Simulation summary

We ran r2SCAN+SOC on BaSi (space group Cmcm) and found that its D(E) averaged from about 0.2 eV below to about 0.2 eV above EF is 0.249 states/eV per atom. When a neutral Ni vacancy in Ni2GeO4 (space group Fd-3m) (28-atom cell) is calculated with WC (remark: doubtful: the moment doesn't fit the electron count, so bands are partly filled on this k-mesh), the net spin magnetization integrated over the cell is 12.58 Bohr magnetons and the largest atomic spin magnetic moment is 1.501 Bohr magnetons. When monoclinic ordered Ge0.5Si0.5O2(001) (space group C2, no. 5) (12.7 Å film) is calculated with DFT (PBEsol), the E_surf is 1.4 J m⁻². We ran DFT (LDA) on Cu-site Au in monoclinic Al6CuIrMo (space group Cm, no. 8) (1 in 4) and found that its unit cell dimension a is 5.656 Å, its b is 5.654 Å, its lattice parameter c is 9.806 Å, its mean dopant–neighbour distance over the 8 closest atoms is 2.585 Å and its volumetric strain based on volume per atom is 1.272 %. When trigonal B2NP(11-20) (space group P3m1, no. 156) (4.3 Å film) is calculated with DFT (PBE), the electron affinity (EA) is 5.2 eV. When a nanosheet of rhombohedral ordered InSe0.5S0.5 (space group R3m, no. 160) (1 layer) is calculated with LDA (VWN), the calculated bandgap is 1.5 eV. When Se substituting for S in MnS (space group R-3m) (1 in 14) is calculated with DFT (r2SCAN), the net spin magnetization integrated over the cell is 0.000 Bohr magnetons and the largest atomic spin magnetic moment is 4.171 Bohr magnetons. We ran MACE-MPA-0 (machine-learned potential) on cubic Cs2H6KSc (space group Fm-3m, no. 225) and found that its VRH shear modulus G is 13.54 GPa, its VRH Young's modulus is 32.10 GPa, its elastic tensor component C11 is 37.40 GPa, its elastic tensor component C12 is 6.77 GPa, its elastic tensor component C44 is 12.48 GPa and its maximum zone-centre vibrational frequency of the computational cell is 1276 cm^-1. We ran DFT (PBEsol) on monoclinic GeN2OSi(001) (space group P21, no. 4) (14.4 Å film) and found that its calculated direct band gap is 3.011 eV. We ran DFT (r2SCAN) on a neutral Si monovacancy in cubic nickel disilicide (space group Fm-3m, no. 225) (24-atom cell) and found that its mean radial shift ⟨Δr⟩ of the defect's first neighbours (negative if inward) is 0.050 Å and its max. displacement of host atoms is 0.058 Å. We ran SCAN on cubic B4N3P (space group P-43m, no. 215) and found that its calculated bandgap is 2.2 eV. We ran DFT (PBEsol) on orthorhombic AlCdIn2Ni4Zr2 (space group Amm2, no. 38) and found that its D_calc is 8.077 g cm⁻³, its nearest-neighbor distance averaged over all atoms is 2.558 Å, its unit cell dimension a is 3.393 Å, its b is 9.847 Å, its lattice parameter c is 9.675 Å and its average distance from Cd to its 6 nearest neighbors is 2.711 Å.